1. ordered Cd0.5Hg0.5Cl2 [#115]: PET-MAD-S 1.6+D3(BJ) (machine-learned potential) volume 25.3 Å³ per atom
2. Li2HfO3 (lithium metahafnate) [#12], (001) plane strained biaxially by +3%: PBEsol volume 11.1 Å³ per atom